First-principles data

SbVTe₄ (Pmn2₁), biaxial ε∥ = -3%, (001) plane
functional: DFT-LDA
theoretical E_gap: 0.00 eV

Re₂VS₄Se₂, two-dimensional structure
functional: r²SCAN
theoretical E_gap: 0.00 eV

CaZnGeSe₃ (P6̄)
functional: HSEsol
theoretical E_gap: 0.00 eV

Na₂TaNbO₆ (Pmm2)
functional: HSE06@PBE
theoretical E_gap: 3.86 eV